Simulation summary

At the DD-RSH-CAM level, tantalum at an interstitial site in cubic aluminum antimonide shows a distance from the Ta atom to its nearest neighbour, Al (charge +2) of 2.79 Å, a distance from the Ta atom to its nearest neighbour, Al (charge +1) of 2.65 Å and a distance from the Ta atom to its nearest neighbour, Al (charge 0) of 2.64 Å.